[OFR2] Zn2AlIn2MnS8 [C2/m] (remark: doubtful: it includes the strain energy of another functional's geometry): energy of mixing from Zn2In3MnS8 and Zn2Al3MnS8 in the R-3m structure = 12.07 meV/atom